{"formula": "a-InGaZnO4 at a low density of 5.53 g/cm³", "case": "Zn atom (bonded to 4 O; 3.77 Å from the defect) at an O vacancy (charge +2; the missing O was bonded to 1 Ga and 3 Zn; nearest metals Ga at 2.3 Å, Zn at 2.6 Å, Zn at 3.1 Å, Zn at 3.5 Å and Ga at 3.6 Å)", "xc": "DFT (r2SCAN)", "remark": "such values missed their lab check; a learned potential made the glass; the sign means little, as η is near 1", "⁶⁷Zn quadrupole coupling constant (C_Q) [MHz]": 23.7, "quadrupolar asymmetry": 0.93}